Calculated properties

compound, symmetry, case, theory, result, experiment
BaSrPI, "R3m, no. 160", "neutral I self-interstitial, pure-element reservoirs, 28-atom supercell", DFT-PBEsol, formation energy -0.03 eV, -
ordered Hf0.5Zr0.5Mo2, "F-43m, no. 216", "neutral Hf antisite on the Mo site, pure-element reservoirs, 24-atom supercell", MACE-MPA-0 (machine-learned potential), formation energy 0.52 eV, -
BiSbSe3, "Cc, no. 9", "(010) surface plane, t_film = 7.5 Å", DFT-PBEsol, electron affinity 4.13 eV, -
PdNi6AgIn4, Pmm2, -, DFT-PBE, volume 17.0 Å³/atom, -
NiAs-type CrTe, P63/mmc, "(10-10) surface, 7.0 Å film", DFT-PBEsol, work function 4.53 eV, -
ordered Hf0.25Ti0.5Zr0.25O2, "P422, no. 89", -, DFT-r2SCAN, formation energy -3.58 eV/atom, -
scrutinyite-type stannic oxide, -, "Sn-site In, sublattice concentration 1/8", MACE-MPA-0 (machine-learned potential), substitution energy 1.28 eV, -
hafnium germanate (HfGeO4), "Cmmm, no. 65", -, PBE0@PBE, calculated smallest direct gap 4.304 eV, -
SnSb2Se2Te2, "R3m, no. 160", "Te-site Bi (site 2 of 2), sublattice concentration 1/8", rev-vdW-DF2, substitution energy 0.60 eV, -
PtPdSi2, "P2_1/m, no. 11", -, DFT-PBEsol, lowest optical phonon at the zone centre (negative if imaginary) 65.73 cm⁻¹, -
indium(III) phosphide (InP), -, "(110) surface plane, t_film = 16.6 Å", DFT-PBEsol, mean distance to the nearest neighbour 2.528 Å; distance between the film's outermost nuclei 15.02 Å; shortest distance between two atoms 2.508 Å, -
ZrTi2O, "Cmmm, no. 65", "Zr-site W (14-fold site), x_W = 25%", DFT (LDA), density of states within about 0.4 eV of the Fermi level 0.820 states/eV per atom, -
BaSnS2, P21/c, -, HSE06@PBE, calculated band gap 2.33 eV, band gap = 2.4 eV (monoclinic)
hexagonal tungsten(VI) oxide, "P6/mmm, no. 191", "(11-20) surface plane, t_film = 12.3 Å", HSEsol, electron affinity 6.32 eV, WO3 (P21/c): electron affinity = 6.4 eV
ZrWTi2C4, R-3m, "(11-20) surface, 7.8 Å film", DFT-PBEsol, surface energy 3.37 J/m2, -
ThCr2Si2-type BaRu2As2, -, "neutral Ru-site vacancy, pure-element reservoirs, 25-atom supercell", PET-MAD-S 1.6 (machine-learned potential), formation energy 1.05 eV, -